Simulation summary

r²SCAN run on CoNiPt intermetallic (Cmcm), (151) facet finished: E_vac − E_F = 4.9 eV
r²SCAN run on TaRu₃C (tantalum ruthenium carbide) (Pm3̄m), (310) facet finished: E_vac − E_F = 4.5 eV
r²SCAN+rVV10 run on CsAu₃Ga₄ intermetallic (P4/mmm), (001) facet finished: E_vac − E_F = 1.6 eV
GGA-PBEsol run on CaAu₂Si₂ (calcium gold silicide) (I4/mmm), (112) facet finished: E_vac − E_F = 4.4 eV
r²SCAN run on CoNiBe₂ intermetallic (Fm3̄m), (110) facet, non-spin-polarized finished: E_vac − E_F = 5.0 eV
r²SCAN run on BiSc5Se4 (Immm), (011) surface finished: E_vac − E_F = 3.3 eV
r²SCAN run on TaW₂B (tantalum tungsten boride) (Cmcm), (101) facet finished: E_vac − E_F = 4.8 eV
r²SCAN run on MnNiAs (manganese nickel arsenide) (P4/nmm), (111) facet finished: E_vac − E_F = 4.6 eV
r²SCAN+rVV10 run on CdIn intermetallic (P4/mmm), (211) facet finished: E_vac − E_F = 4.1 eV
r²SCAN+rVV10 run on Sb5Te4 (P-3m1), (10-13) surface finished: E_vac − E_F = 4.4 eV
r²SCAN run on KFeS₂ (potassium iron sulfide) (C2/c), (111) facet finished: E_vac − E_F = 4.3 eV
GGA-PBEsol run on Y4NiRh2Pd (R-3m), (12-38) surface, no spin finished: E_vac − E_F = 3.2 eV
r²SCAN run on Mo₁₀Re₃Al intermetallic (P4/mmm), (001) facet finished: E_vac − E_F = 4.3 eV
r²SCAN run on MnFe8Rh3 (Pmmm), (102) surface finished: E_vac − E_F = 4.1 eV
r²SCAN run on TiNiZn₂ intermetallic (Fm3̄m), (110) facet, non-spin-polarized finished: E_vac − E_F = 4.5 eV
r²SCAN+rVV10 run on HgCd₂ intermetallic (P6₃/mmc), (112̄0) facet finished: E_vac − E_F = 4.2 eV